DFT results

Within r2SCAN+D3(BJ), monoclinic Hf₂ZrNbS₈ in #6 is found to have an avg. interlayer spacing of 5.855 Å.
Within HSE06, neutral antisite Si on the Zn sublattice (site 2 of 3) in tetragonal La₂Zn₄Al₃Si in #115 (40-atom simulation cell, with respect to the elemental phases) (remark: doubtful: it includes the strain energy of another functional's geometry) is found to have a formation energy E_f of 0.12 eV.
A (0 0 1) slab of orthorhombic TaVB₃ in #63 (4.6 Å thick) was studied in r2SCAN, where its work function φ equals 4.82 eV.
Y2C electride in R-3m was studied in MS-B86bl, where its calculated electronic band gap equals 0.00 eV. When Y2C (R-3m) is measured, the band gap is 0 eV (metallic, no gap).
Within HSE06, a neutral Ga vacancy defect (5-fold site) in tetragonal CaIrGa₃ in #107 (25-atom simulation cell, with respect to the elemental phases) (remark: doubtful: it includes the strain energy of another functional's geometry) is found to have a formation energy E_f of 1.42 eV.
A neutral Zr vacancy defect in tetragonal Mg₃ZrIr₄ in #123 (32-atom simulation cell, with respect to the elemental phases) was studied in HSE06 (remark: doubtful: it includes the strain energy of another functional's geometry), where its formation energy E_f equals 7.02 eV.
A (1 1 0) slab of cubic VRu₂Ga in #225 (8.4 Å thick) was studied in r2SCAN, where its electronic DOS in a window of about ±0.2 eV centered on the Fermi energy equals 0.607 states/eV per atom.
A (1 1 0) slab of tetragonal Sc₅AuAl₄ in #123 (7.1 Å thick) was studied in PBEsol, where its work function φ equals 3.99 eV.
Within GW (G0W0@r2SCAN), monoclinic LaBi₂Sc₃O₉ in #8 is found to have a calculated electronic band gap of 3.20 eV.
CuAgZn4Al2Se8 in Cm was studied in AK13, where its calculated electronic band gap equals 1.19 eV.
Within LDA, a (1 1 0) slab of tetragonal CoPtNi₂Al₄ in #99 (10.2 Å thick) is found to have a magnetic moment per atom of 0.03 Bohr magnetons per atom.
monoclinic Sr₄Mg₂BiP₃ in #8 was studied in PBEsol, where its formation energy equals -0.97 eV atom⁻¹.
A (1 0 0) slab of tetragonal MgZn₂Te₃ in #119 (8.7 Å thick) was studied in MS0, where its IP equals 5.59 eV.
Within HSE06, a neutral Pd vacancy in Be12Pd in I4/mmm (52-atom cell, Be-rich) (remark: doubtful: it includes the strain energy of another functional's geometry) is found to have a formation energy E_f of 3.20 eV.
A (0 0 1) slab of monoclinic Sc₂CrC₂ in #12 (16.5 Å thick) was studied in HSE03, where its electronic DOS in a window of about ±0.2 eV centered on the Fermi energy equals 0.475 states/eV per atom.
monoclinic Ba₂Sr₃CaO₆ in #5 was studied in r2SCAN (remark: doubtful), where its reciprocal of the direction-averaged inverse hole effective mass equals 1.766 m₀.